First-principles data

With HSE06 with spin-orbit coupling, we obtain for As2Ge3Te6 [#8] a HSE06-calculated overall uniaxial share of spin polarisation at the conduction band edge of 81 %, a valence-band-edge valley splitting calculated with HSE06 of 82 meV and a direct–fundamental bandgap difference ΔEg in HSE06 with SOC of 0.26 eV. With HSE06 with spin-orbit coupling, we obtain for dimercury oxide (Hg2O) [#152] a HSE06-calculated overall uniaxial share of spin polarisation at the conduction band edge of 98 %, a valence-band-edge valley splitting calculated with HSE06 of 1 meV and a direct–fundamental bandgap difference ΔEg in HSE06 with SOC of 0.89 eV.